cubic aluminum phosphide, Cu-on-Al substitution by r2SCAN with HSE06 band edges (remark: a further charge may be stable; this method missed its lab check) -> highest stable charge 0.00 e, lowest stable charge -2 e
MgZn₇Se₈ (F4̄3m), Ru-on-Mg substitution, atomically ordered alloy, growth limit most favourable to defect formation, ruthenium and magnesium chemical potentials of 0 and -2.16 eV, respectively, measured from the elements by r2SCAN with HSE06 band edges (remark: not checked against measurements) -> formation energy with Fermi level at valence band top (charge +3) 0.86 eV, formation energy with Fermi level at valence band top (charge +2) 0.45 eV, formation energy with Fermi level at valence band top (charge +1) 1.10 eV, formation energy with Fermi level at valence band top (charge 0) 2.31 eV, formation energy with Fermi level at valence band top (charge -1) 4.22 eV, formation energy with Fermi level in mid gap 2.31 eV
amorphous In-Ga-Zn oxide (In:Ga:Zn = 3:1:1), O atom (bonded to 2 In and 1 Zn; to 3 In and 1 Zn without the defect; 1.55 Å from the defect) at interstitial H (charge -1; as a hydroxyl; nearest metals Zn at 2.5 Å, In at 2.6 Å, In at 2.6 Å, Ga at 2.6 Å and In at 2.9 Å) by LAK on r2SCAN geometries (remark: such values missed their lab check; a learned potential made the glass; metals trap two of the electrons, and in HSE06 such forms are almost never as stable as charge +1; includes a lasting rearrangement of the glass) -> quadrupole coupling C_Q of ¹⁷O 3.33 MHz
a shorted capacitor of polar (Pca21) HfO2 (001) between W(110) electrodes, 8 cation planes thick, bcc W strained to fit the film, abrupt single-domain model, polarization counted from cubic fluorite, with 1 O added for each outermost cation at its top interface, polarized away from the top interface by TASK on r2SCAN+rVV10 geometries (remark: the same calculation in HSE06 missed its lab check) -> electron barrier (interface that the polarization points away from) 2.72 eV, electron barrier (interface that the polarization points toward) 2.83 eV, hole barrier (interface that the polarization points away from) 3.13 eV, hole barrier (interface that the polarization points toward) 3.01 eV
niobium nitride (P6̄m2), La-on-Nb substitution, Δμi ≤ 0 and vacancy E_f ≥ 0 as the only bounds on the rich limits, no limits from other compounds by r2SCAN meta-GGA (remark: not checked against measurements) -> solution energy (Nb-rich, La from bulk La) 4.10 eV, solution energy (N-rich, La from bulk La) 1.44 eV
amorphous phase of InGaZnO₄ (3 K/ps quench), O atom (neighbours Ga at 1.83 Å (which has 5 O), In at 2.08 Å (6 O), In at 2.12 Å (5 O)), defect-free, melt-quenched sample 5, broadened by 1 eV, energy scale aligned to the experimental peak of ZnO by r2SCAN with half a core hole (remark: not checked against measurements; a learned potential made the glass) -> peak cross-section of the O K-edge absorption (1st of 3 peaks) 0.90 Mb, peak cross-section of the O K-edge absorption (2nd of 3 peaks) 0.95 Mb, peak cross-section of the O K-edge absorption (3rd of 3 peaks) 1.10 Mb
gallium arsenide, Si-on-Ga substitution adjacent to an O-on-As substitution, charge +1, spin 1/2, about C1 symmetry, nucleus: Ga with 4 As at 2.45 to 2.47 Å, 4.09 Å from the atom with the most spin by DD-PBE0 on HSE06 geometries (remark: this charge is never the stable one) -> net spin on the atom (in its Voronoi cell) 0.021 electrons
gas-phase ion-pair formation e⁻ + WCl5(NHtBu) → WCl5⁻ + NHtBu⁺ (rearranged) + e⁻ by B2GP-PLYP-D3(BJ)//ωB97X-D3(BJ) (remark: not checked against measurements) -> thermochemical threshold energy at 0 K 4.20 eV